crystal, symmetry, method, modulus of elasticity in shear [GPa], Young's modulus E [GPa]
CoHfP, #62, r2SCAN, 131, 329